Computed values

ThOsSi (P4/nmm), (001) surface by PBE → work function Φ 2.3 eV
LiZrTe2 (P-3m1), (10-10) surface by r²SCAN+rVV10 → work function Φ 4.5 eV
ThNi2Ge2 (I4/mmm), (112) face, no spin by r²SCAN+rVV10 → work function Φ 4.2 eV
AcPdGe2 (Immm), (001) surface by r²SCAN → work function Φ 3.0 eV
Ba2Pd2As (Immm), (110) surface by r²SCAN → work function Φ 1.6 eV
La2Ru2Ge (Immm), (112) face by r²SCAN → work function Φ 3.2 eV
ZrTeSe (F-43m), (100) face by r²SCAN+rVV10 → work function Φ 5.3 eV
La2RuPdGe2 (Pmmn), (001) surface by r²SCAN+rVV10 → work function Φ 2.6 eV